We ran r²SCAN ΔSCF on r²SCAN+rVV10 geometries on a surface Ru atom (bonded to H, 6 Al and 4 Ru; level with the adsorbate-free surface's top heavy atom; one of 3 alike) beside reacted SiH3(NEt2) (split into C4H11NSi (on Al and Ru) and 2 × H (on Ru)) on bare, unpassivated (110) RuAl (coverage 1.00 per nm²) (remark: its lab check passed, but had no case like this; other products may be lower) and found that its core-level Ru 3d5/2 binding-energy shift (relative to the substrate's own line) is -0.02 eV, its initial-state part of the Ru 3d5/2 shift (relative to the substrate's own line) is 0.11 eV and its final-state (screening) part of the Ru 3d5/2 shift (relative to the substrate's own line) is -0.13 eV.